First-principles data

| Formula | Symmetry | System | Method | Remark | Result |
|---|---|---|---|---|---|
| NaCl-type AlN with 12.5% Be and 12.5% Zr substitution on the cation sublattice | - | σ = 0, single SQS configuration, Al$_{36}$Be$_6$Zr$_6$N$_{48}$ | r2SCAN | not checked against measurements | a-axis length 4.140 Å |
| lutetium-doped HfO$_2$ in the polar Pca2_1 phase, Lu on 6.25% of cation sites with compensating V_O on 1.56% of O sites | - | (111) film, 0% biaxial strain, one Hf$_{30}$Lu$_2$O$_{63}$ SQS | r2SCAN | not checked against measurements | a-axis length 5.250 Å; b 5.041 Å; unit-cell edge c 5.090 Å |
| polar orthorhombic (Pca21) Hf0.5Zr0.5O2 with Sc on 9.38% of the cation sites and P on 9.38% of the cation sites | - | stress-free, one quasi-random Hf13Zr13Sc3P3O64 cell | LDA | not checked against measurements | a-axis length 5.224 Å; b 4.962 Å; unit-cell edge c 5.004 Å |
| zb-Al$_{0.67}$Sc$_{0.33}$N:Mg,Si with Mg on 4.17% and Si on 4.17% of cation sites | - | σ = 0, single SQS configuration, Al$_{28}$Sc$_{16}$Si$_2$Mg$_2$N$_{48}$ | r2SCAN | not checked against measurements | a-axis length 4.541 Å |
| perovskite BaTiO3 with 1 La for Ba and 1 N for O in 8 formula units | - | lowest arrangement found, stress-free, space group Cm, pseudocubic axes a ≤ b ≤ c | PBEsol | not checked against measurements | unit-cell dimension a 3.965 Å; lattice constant b 3.965 Å; cell parameter along the c axis 4.010 Å; V/Z 63.03 Å3; average M–X–M angle between connected octahedra 172.7 deg; largest deviation of α, β or γ from 90° 0.1 deg |
| NaCl-type GaN with 12.5% Be and 12.5% Sn substitution on the cation sublattice | - | σ = 0, single SQS configuration, Ga$_{36}$Be$_6$Sn$_6$N$_{48}$ | r2SCAN+rVV10 | not checked against measurements | a-axis length 4.270 Å |
| (Mg, Zr) co-doped layered hexagonal AlN with 8.33% Mg and 8.33% Zr on the cation sites, layers held flat | - | in-plane cell vectors of the wurtzite phase's (0001) plane scaled by +3% biaxial strain, one special quasi-random Al$_{40}$Mg$_4$Zr$_4$N$_{48}$ cell | PBEsol | not checked against measurements | a-axis length 3.278 Å; unit-cell edge c 4.336 Å |
| polar orthorhombic (Pca21) Hf0.5Zr0.5O2 with La on 6.25% of the cation sites and Cl on 3.12% of the anion sites | - | stress-free, one quasi-random Hf15Zr15La2O62Cl2 cell | LDA | not checked against measurements | a-axis length 5.259 Å; b 5.058 Å; unit-cell edge c 5.070 Å |
| planar-constrained hexagonal h-AlN doped with Zr on 6.25% of cation sites and charge-balanced by 2.08% cation vacancies | - | in-plane cell vectors of the wurtzite phase's (0001) plane scaled by +3% biaxial strain, one special quasi-random Al$_{44}$Zr$_3$N$_{48}$ cell | r2SCAN | not checked against measurements | a-axis length 3.247 Å; unit-cell edge c 4.296 Å |
| zb-AlN:Li,Hf with Li on 12.5% and Hf on 25% of cation sites | - | σ = 0, single SQS configuration, Al$_{30}$Hf$_{12}$Li$_6$N$_{48}$ | r2SCAN+rVV10 | not checked against measurements | a-axis length 4.535 Å |
| (Ca, Ge) co-doped layered hexagonal AlN with 4.17% Ca and 4.17% Ge on the cation sites, layers held flat | - | σ = 0, single SQS configuration, Al$_{44}$Ca$_2$Ge$_2$N$_{48}$ | r2SCAN | not checked against measurements | a-axis length 3.321 Å; unit-cell edge c 4.192 Å |
| cubic rocksalt (B1) GaN with 4.17% chromium substitution on the cation sublattice | - | σ = 0, single SQS configuration, Ga$_{46}$Cr$_2$N$_{48}$ | r2SCAN+rVV10 | not checked against measurements | a-axis length 4.208 Å |
| (Sr, Ge) co-doped layered hexagonal AlN with 4.17% Sr and 4.17% Ge on the cation sites, layers held flat | - | σ = 0, single SQS configuration, Al$_{44}$Sr$_2$Ge$_2$N$_{48}$ | r2SCAN | not checked against measurements | a-axis length 3.330 Å; unit-cell edge c 4.232 Å |
| halite-structured Al$_{0.75}$Sc$_{0.25}$N with a cation-site Ca occupancy of 2.08% and an anion-site O occupancy of 2.08% | - | σ = 0, single SQS configuration, Al$_{35}$Sc$_{12}$CaN$_{47}$O | r2SCAN | not checked against measurements | a-axis length 4.194 Å |
| zinc blende ZnO:Se with Se on 2.08% of anion sites | - | Zn$_{48}$O$_{47}$Se periodic cell, no epitaxial constraint, relaxed lattice | r2SCAN+rVV10 | not checked against measurements | a-axis length 4.559 Å |
| (111) superlattice composed of the perovskites BaTiO$_3$ and BaSnO$_3$ | - | 1 and 1 cation planes in turn, stress-free, space group Fm-3m, pseudocubic axes a ≤ b ≤ c | LDA | not checked against measurements | unit-cell dimension a 4.010 Å; lattice constant b 4.010 Å; cell parameter along the c axis 4.010 Å; V/Z 64.49 Å3; average M–X–M angle between connected octahedra 180.0 deg |
| La-doped rocksalt Zn$_{0.67}$Mg$_{0.33}$O with La on 8.33% of cation sites and charge-compensating cation vacancies on 4.17% | - | σ = 0, single SQS configuration, Zn$_{26}$Mg$_{16}$La$_4$O$_{48}$ | r2SCAN | not checked against measurements | a-axis length 4.359 Å |
| (Be, Ti) co-doped layered hexagonal AlN with 8.33% Be and 8.33% Ti on the cation sites, layers held flat | - | σ = 0, single SQS configuration, Al$_{40}$Be$_4$Ti$_4$N$_{48}$ | PBEsol | not checked against measurements | a-axis length 3.282 Å; unit-cell edge c 4.183 Å |
| polar orthorhombic (Pca21) Hf0.5Zr0.5O2 with Ho on 18.8% of the cation sites and compensating vacancies on 4.69% of the O sites | - | stress-free, one quasi-random Hf13Zr13Ho6O61 cell | r2SCAN | not checked against measurements; the polar phase is strongly distorted; a more distorted form of the stress-free polar phase is lower | a-axis length 5.252 Å; b 5.137 Å; unit-cell edge c 5.147 Å |
| cubic rocksalt (B1) GaN with 8.33% iron substitution on the cation sublattice | - | σ = 0, single SQS configuration, Ga$_{44}$Fe$_4$N$_{48}$ | r2SCAN+rVV10 | not checked against measurements; an electronic state is unsure | a-axis length 4.215 Å |
| Ti-site co-substituted SrTiO$_3$ perovskite (1 In + 1 Nb, 8-f.u. cell) | - | stress-free P1 cell, most stable ordering found, pseudocubic frame with a ≤ b ≤ c | PBEsol | not checked against measurements | unit-cell dimension a 3.935 Å; lattice constant b 3.936 Å; cell parameter along the c axis 3.938 Å; V/Z 61.00 Å3; average M–X–M angle between connected octahedra 165.7 deg; largest deviation of α, β or γ from 90° 0.2 deg |
| Mg-doped wurtzite ZnS with Mg on 25% of cation sites | - | σ = 0, single SQS configuration, Zn$_{36}$Mg$_{12}$S$_{48}$ | LDA | not checked against measurements | a-axis length 3.797 Å; unit-cell edge c 6.207 Å |
| perovskite BaZrO3 with 2 Nd for Ba and 1 Ba vacancy in 8 formula units | - | lowest arrangement found, stress-free, space group Pmm2, pseudocubic axes a ≤ b ≤ c | r2SCAN+rVV10 | not checked against measurements | unit-cell dimension a 4.141 Å; lattice constant b 4.146 Å; cell parameter along the c axis 4.153 Å; V/Z 71.31 Å3; average M–X–M angle between connected octahedra 163.5 deg |
| (Zn, Si) co-doped layered hexagonal AlN with 16.7% Zn and 16.7% Si on the cation sites, layers held flat | - | in-plane cell vectors of the wurtzite phase's (0001) plane scaled by -3% biaxial strain, one special quasi-random Al$_{32}$Zn$_8$Si$_8$N$_{48}$ cell | LDA | not checked against measurements | a-axis length 2.987 Å; unit-cell edge c 5.045 Å |
| (001) TiO$_2$/HfO$_2$ SL (anatase) | - | alternating 5 and 1 cation layers, zero stress, C2221, axes of the ideal anatase cell, a ≤ b | LDA | not checked against measurements | unit-cell dimension a 3.776 Å; lattice constant b 3.776 Å; cell parameter along the c axis 9.639 Å; V/Z 34.36 Å3 |
| perovskite-type BaTiO$_3$ in which neodymium replaces 2 of the barium atoms and aluminum replaces 2 of the titanium atoms in 8 formula units | - | solid solution modeled by a single SQS, zero applied stress, Cm space group, a ≤ b ≤ c in pseudocubic notation | r2SCAN+rVV10 | not checked against measurements | unit-cell dimension a 3.929 Å; lattice constant b 3.938 Å; cell parameter along the c axis 3.938 Å; V/Z 60.93 Å3; average M–X–M angle between connected octahedra 175.0 deg |
| Fe-substituted AlN in the layered hexagonal phase, kept flat, with Fe at 8.33% cation-site occupancy | - | σ = 0, single SQS configuration, Al$_{44}$Fe$_4$N$_{48}$ | LDA | not checked against measurements | a-axis length 3.289 Å; unit-cell edge c 4.082 Å |
| beryllium oxide | P6$_3$mc | wurtzite phase | RPBE | - | unit cell dimension a 2.735 Å; unit-cell edge length c 4.441 Å |
| zinc blende ZnO with Y on 12.5% of the cation sites and compensating vacancies on 6.25% of the cation sites | - | stress-free, one quasi-random Zn39Y6O48 cell | r2SCAN | not checked against measurements | a-axis length 4.594 Å |
| (Zn, Hf) co-doped layered hexagonal AlN with 8.33% Zn and 8.33% Hf on the cation sites, layers held flat | - | in-plane cell vectors of the wurtzite phase's (0001) plane scaled by +1% biaxial strain, one special quasi-random Al$_{40}$Zn$_4$Hf$_4$N$_{48}$ cell | r2SCAN | not checked against measurements | a-axis length 3.197 Å; unit-cell edge c 4.484 Å |
| layered hexagonal (held flat) AlN with Zn on 16.7% of the cation sites and Zr on 16.7% of the cation sites | - | clamped to the wurtzite phase's (0001) plane at -3% biaxial strain, one quasi-random Al32Zn8Zr8N48 cell | r2SCAN | not checked against measurements | a-axis length 3.128 Å; unit-cell edge c 5.148 Å |
| (Ca, Zr) co-doped layered hexagonal GaN with 16.7% Ca and 16.7% Zr on the cation sites, layers held flat | - | in-plane cell vectors of the wurtzite phase's (0001) plane scaled by -2% biaxial strain, one special quasi-random Ga$_{32}$Ca$_8$Zr$_8$N$_{48}$ cell | PBEsol | not checked against measurements | a-axis length 3.289 Å; unit-cell edge c 5.415 Å |